First-principles data

compound  symmetry  theory  result
Ta3V  Fm-3m  MVS  density of electronic states g(E) within roughly 0.2 eV on either side of the Fermi level 1.387 states/eV per atom; mean carrier speed at the Fermi energy 4.693 10⁵ m/s
KPbF2Br  Cmcm  r²SCAN  formation energy from the elements -2.4 eV/atom